Calculated properties

At the RPBE//rev-vdW-DF2 level, the reaction Sc(cyclo[CCHCHCHCH])CpCl* → ScCpCl* + cyclo[CCHCHCHCH]* on Al/Sc-terminated Al3Sc(111) shows an activation barrier relative to the adsorbed reactant of 0.49 eV. According to r2SCAN on r2SCAN+rVV10 geometries, a Si atom (bonded to O and 3 C) of intact adsorbed SiMe3(OMe) on OH-terminated amorphous HfO2 (6.7 OH nm⁻²) (adsorbate coverage of 0.84 per nm²) (remark: one small patch, and a learned potential made the glass) has a Bader atomic charge q(Si) in the electronic ground state of 2.90 e, a net Bader charge of the core-ionized silicon atom, core-hole charge included of 2.14 e and an extra electrons in the adsorbate's Bader volumes with the core hole relative to the ground state (overestimate of charge transfer) of 0.10. At the LAK + defect scattering theory level, interstitial P in NbSi2 (P6222) (remark: not checked against measurements) shows an isotropic average of the dilute-limit defect resistivity per at.% of 62.4 μΩ cm per at.%. At the RPBE on r2SCAN+rVV10 geometries level, a shorted capacitor of polar (Pca21) Hf0.5Zr0.5O2 (001) between VN(110) electrodes (8 cation planes thick, ordered alloy, rock-salt VN strained to fit the film, single domain, polarization counted from cubic fluorite) (remark: the same calculation in HSE06 missed its lab check; the electrode is strained by up to 6.4%; an electrode reconstructed; an interface reacted) shows an n-type Schottky barrier with polarisation pointing away from the interface of 1.73 eV, an E_C − E_F at the interface that the polarisation points towards of 1.45 eV, a hole SBH at the interface on the tail side of the polarization vector of 2.44 eV and a hole injection barrier at the electrode to which the polarization points of 2.72 eV.